dolomite-type SrMgC2O6 | GW (G0W0@PBEsol) | computed widest gap near the Fermi level 8.215 eV | computed gap between filled and empty levels 8.215 eV
orthorhombic ZnVO3 (010) in Cmcm, d_slab = 5.1 Å | r²SCAN+rVV10 | electron affinity 4.4 eV
FrLi2As in Pmmn, (010) surface, 14.1 Å film | HSE | ionization potential 2.9 eV
triclinic Ag7Al3 in P-1 | optB88-vdW (remark: doubtful) | density of states within about 0.2 eV of the Fermi level 0.233 states/eV per atom